As2GaIn, primary As recoil, single 11.9 eV PKA trajectory in CuAu-ordered zinc blende, 144-atom cell, T = 0 K, struck atom bonded to 2 Ga and 2 In, kick [0.53 -1 -0.79] at 57° from the nearest bond, line passing 1.5 Å from the In atom 4.7 Å ahead by r²SCAN (remark: not checked against measurements) → trajectory maximum of E_pot − E_pot(perfect crystal) 9.60 eV
BN (boron nitride), primary B recoil, hexagonal BN structure, atom with 3 N neighbours, 192 atoms at 0 K, lattice from r2SCAN+rVV10, recoil direction [-0.46 -0.54 1 -0.4] (46° from a bond), passing 1.0 Å from the N atom 1.0 Å along the path, one run with a 24.8 eV recoil by HSE06 on r2SCAN geometries (remark: not checked against measurements) → trajectory maximum of E_pot − E_pot(perfect crystal) 21.75 eV
Si2N2O (disilicon dinitride oxide), primary N recoil, sinoite structure, axes c < b < a, PKA bonded to 3 Si, 200-atom supercell, 0 K, recoil about 3° off [100] and 59° from the nearest bond direction, impact parameter 1.1 Å to the O atom 2.5 Å ahead, single trajectory at 18.8 eV PKA energy by PBEsol on r2SCAN geometries (remark: not checked against measurements) → trajectory maximum of E_pot − E_pot(perfect crystal) 14.36 eV